NbTaO5 [Pmc21] by GGA-PBEsol (remark: doubtful: it includes the strain energy of another functional's geometry) -> ΔH_mix relative to Ta2O5 (Pbam) and Nb2O5 (Pbam) 1.325 meV atom⁻¹
ordered Ta0.5Nb1.5O5 [Pm] by r²SCAN -> ΔH_mix relative to Ta2O5 (Pbam) and Nb2O5 (Pbam) 0.749 meV atom⁻¹